- bixbyite In2O3 (space group Ia-3), Br on O's site, charge +2, spin 1/2, about C1 symmetry, nucleus: In with 6 O at 2.11 to 2.27 Å, 2.27 Å from the atom with the most spin: DD-PBE0 on HSE06 geometries quadrupole coupling eQVzz/h of ¹¹⁵In 157 MHz, net spin on the atom (in its Voronoi cell) -0.006 electrons